{"formula": "HfCrP", "sg": "Pnma", "xc": "LDA", "computed band gap [eV]": 0.00}
{"formula": "Ir3Rh", "sg": "P63/mmc", "case": "(0001) surface, 4.4 Å film", "xc": "PBEsol+DMFT", "computed band gap [eV]": 0.00}